Computed values

compound; symmetry; case; method; remark; result
CeFe4B4 (cerium iron boride); P4_2/n, tetragonal; Os substitutional on Fe (OsFe), 12.5% Os-doped; r²SCAN; -; theoretical HOMO-LUMO energy gap ΔEHL 0.116 eV
MgPb2Se3 (magnesium lead selenide); P-3m1, trigonal; -; SOGGA; -; theoretical HOMO-LUMO energy gap ΔEHL 0.121 eV
In5Ga2As7 (indium gallium arsenide); I-4m2, tetragonal; -; r²SCAN; -; theoretical HOMO-LUMO energy gap ΔEHL 0.177 eV
graphite (carbon); P6_3/mmc, hexagonal; -; GFN1-xTB (tight binding); -; theoretical HOMO-LUMO energy gap ΔEHL 0.000 eV
CdHgS2; P3m1; Bi substituting for S (next to 4 Cd), 1 in 16; PBEsol; doubtful: the moment doesn't fit the electron count, so bands are partly filled on this k-mesh; theoretical HOMO-LUMO energy gap ΔEHL 0.000 eV
HgZn3SeTe3; R3m, rhombohedral; -; PBEsol; -; theoretical HOMO-LUMO energy gap ΔEHL 0.000 eV
CuInSi2O6; R3, rhombohedral; Sb substitutional on Si (SbSi) (site 1 of 2), 1 in every 8 substituted; r²SCAN; doubtful: a missing or small moment may come from starting with too little spin, or none; theoretical HOMO-LUMO energy gap ΔEHL 0.000 eV
Cu2HgGeS2Se2; C2; Te substituting for Se, 1 in 8; PBEsol; -; theoretical HOMO-LUMO energy gap ΔEHL 0.000 eV
MgPb3S2Se2; R3m, rhombohedral; Bi substitutional on Pb (BiPb) (next to 6 S), 1 in every 12 substituted; PBEsol; -; theoretical HOMO-LUMO energy gap ΔEHL 0.000 eV
ZnIn2TiO6 (zinc indium titanium oxide); R3, rhombohedral; neutral missing In atom (VIn) (site 2 of 2), periodic cell with 40 atoms; DD-RSH-CAM; -; "theoretical HOMO-LUMO energy gap ΔEHL 3.492 eV; net spin magnetisation per cell 3 μB; largest atomic spin magnetic moment 0.803 μB"
CdHgTe2; P3m1; -; rVV10; -; theoretical HOMO-LUMO energy gap ΔEHL 0.000 eV
CdHgSSe; Pmn21; neutral Hg-on-Cd antisite, 32-atom cell; BLYP; -; theoretical HOMO-LUMO energy gap ΔEHL 0.087 eV
Sr2FeAs2O6; C2/m, monoclinic; neutral missing O atom (VO) (3-fold site), periodic cell with 33 atoms; HSE06; -; "theoretical HOMO-LUMO energy gap ΔEHL 2.415 eV; net spin magnetisation per cell 12 μB; largest atomic spin magnetic moment 3.533 μB"
In4Ga3AlSb8 (indium gallium aluminum antimonide); Pm, monoclinic; Hg substitutional on Ga (HgGa) (site 1 of 3), 1 in every 6 substituted; r²SCAN; -; theoretical HOMO-LUMO energy gap ΔEHL 0.000 eV
BaPdI4O12; P1, triclinic; Sn substitutional on I (SnI) (site 3 of 4), 12.5% Sn-doped; DD-RSH-CAM; -; "theoretical HOMO-LUMO energy gap ΔEHL 2.876 eV; net spin magnetisation per cell 1 μB; largest atomic spin magnetic moment 0.537 μB"
Ga6P2As3Sb; Pmm2, orthorhombic; In substitutional on Ga (InGa) (site 1 of 4), 1 in every 12 substituted; WC; -; theoretical HOMO-LUMO energy gap ΔEHL 0.185 eV
Pb4SnSe2Te3; Imm2; neutral Se vacancy (site 1 of 2), 30-atom cell; PBEsol; -; theoretical HOMO-LUMO energy gap ΔEHL 0.036 eV
BaCuN; P-1; neutral N vacancy (site 2 of 2), 36-atom cell; r2SCAN+D4; -; theoretical HOMO-LUMO energy gap ΔEHL 0.000 eV
KNa2Au3As2 (potassium sodium gold arsenide); R-3m, rhombohedral; Pb substitutional on Na (PbNa), 1 in every 8 substituted; r2SCAN+SOC; -; theoretical HOMO-LUMO energy gap ΔEHL 0.000 eV
CoOsF6; R-3; -; r2SCANh; -; "theoretical HOMO-LUMO energy gap ΔEHL 1.005 eV; largest atomic spin magnetic moment 2.775 μB"
Pb4Cd3S7 (lead cadmium sulfide); Cm, monoclinic; neutral interstitial H (H_i), periodic cell with 42 atoms; HSE06; -; theoretical HOMO-LUMO energy gap ΔEHL 0.000 eV
AgHg2AlTe4 (silver mercury aluminum telluride); I-42m, tetragonal; In substitutional on Hg (InHg), 25% In-doped; GAM; -; theoretical HOMO-LUMO energy gap ΔEHL 0.000 eV
2H-WSe2; P63/mmc; Rh substituting for W, 1 in 8; r2SCAN+D3(BJ); -; theoretical HOMO-LUMO energy gap ΔEHL 0.000 eV
Ga8BiSe7 (gallium bismuth selenide); Aem2, orthorhombic; well-separated dopants; HSE06+D3(BJ); -; theoretical HOMO-LUMO energy gap ΔEHL 0.000 eV
YWN3 (yttrium tungsten nitride); P2_1/m, monoclinic; Sr substitutional on Y (SrY), 1 in every 8 substituted; WC; -; theoretical HOMO-LUMO energy gap ΔEHL 0.000 eV
Ga4AsSb3; P-4m2, tetragonal; neutral missing Sb atom (VSb) (site 1 of 2), periodic cell with 32 atoms; BEEF-vdW; -; theoretical HOMO-LUMO energy gap ΔEHL 0.000 eV
indium(III) antimonide-I; -; Y substitutional on In (YIn), 1 in every 16 substituted; optB86b-vdW; -; theoretical HOMO-LUMO energy gap ΔEHL 0.000 eV
Pb2SnS2Se; Pm, monoclinic; As substitutional on S (AsS) (site 4 of 4), 1 in every 8 substituted; vdW-DF3-opt2; -; theoretical HOMO-LUMO energy gap ΔEHL 0.000 eV
Tl2Cu2GeTe4; Fmm2; -; PBEsol; -; theoretical HOMO-LUMO energy gap ΔEHL 0.000 eV
Ga4SnSb2Se; I-42m, tetragonal; -; PBEsol; -; theoretical HOMO-LUMO energy gap ΔEHL 0.000 eV
RbP2H3O6; P-1, triclinic; Se substitutional on P (SeP) (site 2 of 2), 1 in every 4 substituted; PBEsol+D3(BJ); -; theoretical HOMO-LUMO energy gap ΔEHL 1.113 eV
InGaAs2 (indium gallium arsenide); Pmm2, orthorhombic; neutral In-on-As antisite (InAs) (next to 4 Ga), periodic cell with 24 atoms; HSE06; doubtful; theoretical HOMO-LUMO energy gap ΔEHL 0.000 eV